At the r2SCAN level, Mo_Rh at the ISF on the (111) plane in Rh (#225) (remark: this method missed its lab check) shows a change in the fault energy per 1% of sites (estimated for a dilute random solution) of -15.1 mJ/m².
According to r2SCAN, Ag solute atom at an Ru lattice site near the I2 SF on (0001) of Ru (#194) (remark: this method missed its lab check; the reference site may not be converged) has a change in the fault energy per 1% of sites (estimated for a dilute random solution) of -31.9 mJ/m².
According to r2SCAN, Al on Pt's site at the intrinsic stacking fault on (111) in Pt (Fm-3m) (remark: this method missed its lab check) has a change in the fault energy per 1% of sites (estimated for a dilute random solution) of -3.5 mJ/m².
According to r2SCAN, substitutional Rh solute on the Au site at a coherent (111) twin boundary in Au (#225) (remark: this method missed its lab check) has a change in the fault energy per 1% of sites (estimated for a dilute random solution) of 2.4 mJ/m².